Computed values

monoclinic PtSn₂S₄Se₂ (C2/m) by rVV10 -> shear modulus (Hill average) 20.38 GPa, Young's modulus (Hill average) 51.98 GPa, Poisson's ratio (Hill average) 0.276